DFT results

a-InGaZnO (In:Ga:Zn = 2:1:2), In atom (bonded to 4 O; to 5 O without the defect; 2.30 Å from the defect) at an O vacancy (charge +2; the missing O was bonded to 2 In and 1 Zn; nearest metals In at 2.2 Å, In at 2.3 Å, Zn at 2.5 Å, Zn at 2.9 Å and Ga at 3.5 Å) by r2SCAN (remark: not checked against measurements; a learned potential made the glass; without the cell's charged background, about 0.2 eV higher per unit of positive charge; with the core hole its sign may differ) => initial-state chemical shift of the In 1s binding energy from its mean in the defect-free film 0.33 eV, initial-state chemical shift of the In 1s XPS binding energy from the same atom's defect-free value 1.06 eV
a-InGaZnO (In:Ga:Zn = 3:1:2), In atom (bonded to 6 O; 3.84 Å from the defect) at an O vacancy with one H 2.8 Å away (charge -1; as H on metal; the missing O was bonded to 2 In, 1 Ga and 1 Zn; the metals nearest to the vacant site are In at 1.5 Å, In at 2.1 Å, Zn at 2.2 Å, Ga at 2.2 Å and Ga at 3.4 Å) by r2SCAN (remark: not checked against measurements; a learned potential made the glass; metals trap two of the electrons, and in HSE06 such forms are almost never as stable as charge +1; without the cell's charged background, about 0.2 eV higher per unit of positive charge; with the core hole its sign may differ) => initial-state chemical shift of the In 1s binding energy from its mean in the defect-free film -0.25 eV, initial-state chemical shift of the In 1s XPS binding energy from the same atom's defect-free value 0.07 eV